Simulation summary

At the PET-OMat-S (machine-learned potential) level, PbGeBr4 (space group C2/m) shows a lowest q = 0 optical phonon frequency ν_opt (minus sign if imaginary) of -93.06 cm^-1.
At the r2SCAN meta-GGA level, GaAl4P4As (space group R3m) (at 4 GPa) shows a lowest q = 0 optical phonon frequency ν_opt (minus sign if imaginary) of 59.24 cm^-1, a mean high-frequency relative permittivity of 7.821, a long-wavelength refractive index n∞ averaged over polarisation directions of 2.797 and a Δn (ne − no) of -0.005.
At the revPBE+D3 level, Zn3SSeTe (space group P3m1) shows a lowest q = 0 optical phonon frequency ν_opt (minus sign if imaginary) of 31.57 cm^-1.
At the SevenNet-0 (machine-learned potential) level, La2AlRuO6 (space group R-3) shows a lowest q = 0 optical phonon frequency ν_opt (minus sign if imaginary) of 81.98 cm^-1.